Calculated properties

VIr4Fe3 (I4/mmm); r²SCAN (remark: not the ground state; doubtful); density of states within about 0.2 eV of the Fermi energy 0.816 states/eV per atom; spin polarization near the Fermi level -24.98 %; Voigt–Reuss–Hill shear modulus 96.86 GPa; E_VRH 256.6 GPa; stiffness matrix element C11 331.3 GPa; stiffness matrix element C12 163.0 GPa
rhombohedral BaNbSb2 (No. 166); LDA; density of states within about 0.2 eV of the Fermi energy 0.847 states/eV per atom; average band velocity magnitude at EF 2.602 10⁵ m/s
orthorhombic MoPtGa (No. 65), +2% uniaxial strain parallel to [100]; HSE (remark: doubtful: it relaxed to a cell whose proportions differ from the given one's by over 8%); density of states within about 0.2 eV of the Fermi energy 0.291 states/eV per atom; E_strain 0.661 meV atom⁻¹; uniaxial stress (+ tensile, − compressive) 0.607 GPa
MoAl3 (P63/mmc); TM; density of states within about 0.2 eV of the Fermi energy 0.704 states/eV per atom
Ca2Ti2As2OCl2 (I4/mmm), +1.5% biaxial strain in the (001) plane; MS-B86bl; density of states within about 0.2 eV of the Fermi energy 0.251 states/eV per atom; spin polarization near the Fermi level 50.36 %; largest local spin magnetic moment μ_spin 0.638 Bohr magnetons
rhombohedral PbMoF6 (No. 166); r²SCAN; density of states within about 0.2 eV of the Fermi energy 0.918 states/eV per atom; spin polarization near the Fermi level 100 %; largest local spin magnetic moment μ_spin 1.747 Bohr magnetons
orthorhombic V3Re4Si (No. 47); LDA; density of states within about 0.2 eV of the Fermi energy 0.549 states/eV per atom
tetragonal CoPt2Zn (No. 99); AM05+SOC; density of states within about 0.2 eV of the Fermi energy 0.782 states/eV per atom; largest local spin magnetic moment μ_spin 1.538 Bohr magnetons; max. abs. orbital moment on a single atom 0.068 Bohr magnetons